Task: estimate the r2SCAN on r2SCAN+rVV10 geometries result for an N atom (in a molecule with no bond to the surface; bonded to 2 H and C; accepting an H bond from O, donating an H bond to O) of intact adsorbed aniline on (101) surface of α-cristobalite SiO₂ with a single-silanol density of 4.9 nm⁻² (adsorbed at a surface density of 0.61 × 10¹⁴ per cm²).
Answer: Q_Bader of N (ground state) -1.27 e, q_Bader(N) with the core hole (hole charge included) -1.25 e and number of electrons gained by the adsorbate on core-hole formation from Bader analysis, which overestimates the charge transfer 0.09

Q: What does r2SCAN on r2SCAN+rVV10 geometries give for a surface N atom (bonded to 3 Si, and to Hf of the adsorbate; 1.5 Å below the adsorbate-free surface's top heavy atom) beside intact adsorbed HfF4 on Si₃N₄ (amorphous, 4.3 NH₂ + 4.3 NH per nm²) (adsorbed at a surface density of 0.86 × 10¹⁴ per cm²) (remark: one small patch, and a learned potential made the glass; the surface is metastable, as it has a lower form)?
A: The Q_Bader of N (ground state) is -2.27 e and the q_Bader(N) with the core hole (hole charge included) is -1.72 e.

Q: What does r2SCAN on r2SCAN+rVV10 geometries give for an N atom (bonded to 2 C and Hf, and to Ru of the surface; one of 3 alike) of intact adsorbed Hf(NEtMe)4 on clean Ru(0001) surface (adsorbed at a surface density of 0.63 × 10¹⁴ per cm²)?
A: The Q_Bader of N (ground state) is -1.22 e, the q_Bader(N) with the core hole (hole charge included) is -1.19 e and the number of electrons gained by the adsorbate on core-hole formation from Bader analysis, which overestimates the charge transfer is 0.63.

Task: estimate the DFT (r2SCAN) result for the Hᵢ–Nᵢ pair in GaN (q = 0).
Answer: QTAIM charge of a single N atom 2.7 Å away from the defect centre -1.61 e, QTAIM charge of a single Ga atom 2.8 Å away from the defect centre 1.61 e, QTAIM charge of a single N atom 2.8 Å away from the defect centre -1.61 e, QTAIM charge of a single Ga atom 2.9 Å away from the defect centre 1.61 e, QTAIM charge of a single Ga atom 3.0 Å away from the defect centre 1.61 e and QTAIM charge of a single Ga atom 3.2 Å away from the defect centre 1.62 e

Task: estimate the r2SCAN on r2SCAN+rVV10 geometries result for an N atom (in C12H31N4W; bonded to 2 C and W; accepting an H bond from O) of reacted W(NtBu)2(NMe2)2 (turned into C12H31N4W (with H from the slab, on O)) on amorphous Al₂O₃ with a surface OH density of 7.2 nm⁻² (adsorbed at a surface density of 0.45 × 10¹⁴ per cm²) (remark: one small patch, and a learned potential made the glass; the surface is metastable, as it has a lower form; other products may be lower).
Answer: Q_Bader of N (ground state) -1.24 e, q_Bader(N) with the core hole (hole charge included) -1.18 e and number of electrons gained by the adsorbate on core-hole formation from Bader analysis, which overestimates the charge transfer 0.11

Task: estimate the r2SCAN on r2SCAN+rVV10 geometries result for an N atom (in C2H8NSi; bonded to 2 C and Si, and to Zn of the surface) of reacted SiH3(NMe2) (split into C2H8NSi (on O and Zn) and H (on Ga)) on InGaZnO₄ (amorphous, bare surface) (adsorbed at a surface density of 0.86 × 10¹⁴ per cm²) (remark: one small patch, and a learned potential made the glass; other products may be lower).
Answer: Q_Bader of N (ground state) -1.45 e, q_Bader(N) with the core hole (hole charge included) -1.30 e and number of electrons gained by the adsorbate on core-hole formation from Bader analysis, which overestimates the charge transfer 0.22

Q: What does r2SCAN on r2SCAN+rVV10 geometries give for an N atom (in C10H31N5Ta; bonded to 2 C and Ta; one of 4 alike) of reacted Ta(NMe2)5 (turned into C10H31N5Ta (with H from the slab, on Hf and O)) on hydroxylated monoclinic HfO₂(1̄11) surface (2.3 terminal OH/nm², 2.3 bridging OH/nm²) (adsorbed at a surface density of 0.76 × 10¹⁴ per cm²) (remark: other products may be lower)?
A: The Q_Bader of N (ground state) is -1.23 e, the q_Bader(N) with the core hole (hole charge included) is -1.18 e, the number of electrons gained by the adsorbate on core-hole formation from Bader analysis, which overestimates the charge transfer is 0.14 and the max–min spread in initial-state N 1s chemical shifts among like atoms is 0.34 eV.

Q: What does r2SCAN on r2SCAN+rVV10 geometries give for an N atom (bonded to 2 C and Si) of intact adsorbed SiH3(NiPr2) on bare (100) face of TiN (adsorbed at a surface density of 0.86 × 10¹⁴ per cm²)?
A: The Q_Bader of N (ground state) is -1.50 e.

Task: estimate the r2SCAN on r2SCAN+rVV10 geometries result for an N atom (bonded to 2 C and Si, and to Si of the surface) of intact adsorbed SiH3(NMe2) on bare Si(100), with buckled dimers (p(2×2)) (coverage 0.85 per nm²) (remark: at best metastable, as a reacted form is lower).
Answer: Q_Bader of N (ground state) -1.61 e, q_Bader(N) with the core hole (hole charge included) -1.41 e and number of electrons gained by the adsorbate on core-hole formation from Bader analysis, which overestimates the charge transfer 0.30

Task: estimate the DFT (r2SCAN) result for the N_i–N_i defect pair in CuAl₂ (space group #140) (θ-phase structure, supercell of 96 sites, pair separation 4.94 Å, no shared host neighbors, 4 Al neighbors per N) (remark: leaves out electrons at density maxima between the atoms).
Answer: q_Bader(N), lower of 2 distinct values -2.42 e and Bader charge on N (higher of 2 distinct values) -2.41 e

Q: What does DFT (r2SCAN) give for P_Al in AlN (q = 0)?
A: The mean QTAIM charge q(N) of 3 atoms 5.0 Å from the centre of the defect is -2.39 e.

Task: estimate the DFT (r2SCAN) result for N migration by the interstitial mechanism in Pt (space group Fm-3m) (at the highest saddle for diffusion in three dimensions, N next to 4 Pt) (remark: run without spin, though r2SCAN would give the crystal moments).
Answer: N Bader charge -0.67 e and nitrogen atomic volume V from Bader partitioning 7.1 Å^3

Task: estimate the r2SCAN (VASP) result for N on C's site at the double Shockley stacking fault (6,2) on (0001) in SiC (space group P63mc) (4H polytype, Zhdanov numbers counted towards the Si face, charge +1).
Answer: net atomic charge of N from Bader analysis, site nearest the fault plane -2.3 e, distance from N on the site closest to the fault plane to its nearest Si neighbor 1.907 Å, distance of the N atom from its nominal position when occupying the site nearest the fault plane 0.00 Å, nitrogen Bader net charge away from the fault (bulk-like site) -2.3 e, shortest N–Si bond length far from the fault 1.908 Å and distance of the N atom from its ideal site in the bulk-like region far from the fault 0.00 Å

Q: What does r2SCAN on r2SCAN+rVV10 geometries give for an N atom (bonded to O, and to 3 Ir of the surface) of intact adsorbed NO on clean Ir(111) surface (adsorbed at a surface density of 0.98 × 10¹⁴ per cm²)?
A: The Q_Bader of N (ground state) is -0.10 e, the q_Bader(N) with the core hole (hole charge included) is -0.46 e and the number of electrons gained by the adsorbate on core-hole formation from Bader analysis, which overestimates the charge transfer is 1.08.